First-principles data

When BeZn$_{3}$S$_{4}$ (P$\bar{4}$3m) is calculated with PET-OMat-S (machine-learned potential), the Hill shear modulus is 39.40 GPa, the Young's modulus (Voigt–Reuss–Hill average) is 100.4 GPa, the elastic constant C$_{11}$ is 108.7 GPa, the elastic constant C$_{12}$ is 56.86 GPa, the elastic constant C$_{44}$ is 52.19 GPa and the Voigt-Reuss-Hill Poisson ratio ν$_{VRH}$ is 0.274.

When strontium disulfide (C2/c) is calculated with r2SCAN meta-GGA, the volume is 26 Å^3/atom.

When Au$_{2}$InZn$_{3}$ (P$\bar{4}$m2) (using the Au$_{2}$InAl$_{3}$ cell parameters) is calculated with r2SCAN meta-GGA, the ρλ figure of merit for c-axis transport is 9.472 10⁻¹⁶ Ω m².

We ran DFT-LDA on Mg$_{2}$CdZnTe$_{4}$ (Pmm2) and found that its volume is 32 Å^3/atom.

When Ag5H4F (C2/m) (on the lattice of Na5H4F) is calculated with HSE06 hybrid DFT, the calculated band gap is 0.0 eV.

We ran DFT (PBEsol) on TaTiNbAu (P4mm) (on the lattice of HfTiNbAu) and found that its frequency of the lowest Γ-point optical mode (negative values denote imaginary frequencies) is 89.12 cm-1.

We ran HSE06 hybrid DFT on MnAg$_{2}$ (P4/nmm) (remark: not the ground state; doubtful) and found that its frequency of the lowest Γ-point optical mode (negative values denote imaginary frequencies) is 58.74 cm-1.

We ran DFT (PBEsol) on V$_{3}$TiC$_{4}$ (Cmmm) and found that its elastic Debye temperature θ$_{D}$ is 983.4 K.

We ran HSE06 hybrid DFT on BaCaBiTaO$_{6}$ (Cm) (using the BaSrBiTaO$_{6}$ cell parameters) and found that its calculated smallest direct gap is 4.169 eV.

Measurements on FeSi2 (β, Cmce) find a band gap of 0.85 eV (direct). We ran GW (G0W0@HSE06) on FeSi2 (P42/mnm) and found that its calculated band gap is 1.3 eV.

We ran PET-MAD-S 1.6 (machine-learned potential) on KSrRhF$_{6}$ (P312) and found that its frequency of the lowest Γ-point optical mode (negative values denote imaginary frequencies) is -66.04 cm-1.

We ran DFT-LDA on NiCuSn4 (P4/mmm) and found that its frequency of the lowest Γ-point optical mode (negative values denote imaginary frequencies) is 61.79 cm-1.